First-principles data

We ran r2SCAN on an O atom (neighbours Ga at 2.02 Å (which has 5 O), In at 2.08 Å (5 O), In at 2.10 Å (5 O), Zn at 2.40 Å (5 O); 2.55 Å from the defect) at an O vacancy with one H 2.2 Å away (charge -1; as H on metal; the missing O was bonded to 1 In, 1 Ga and 1 Zn; the metals nearest to the vacant site are In at 1.6 Å, Ga at 1.7 Å, Zn at 2.5 Å, Zn at 2.7 Å and Ga at 3.7 Å) in InGaZnO₄ in the amorphous phase (remark: such values missed their lab check; a learned potential made the glass; metals trap two of the electrons, and in HSE06 such forms are almost never as stable as charge +1) and found that its electric quadrupole coupling constant C_Q of the O-17 nucleus is 4.03 MHz and its ηQ is 0.08.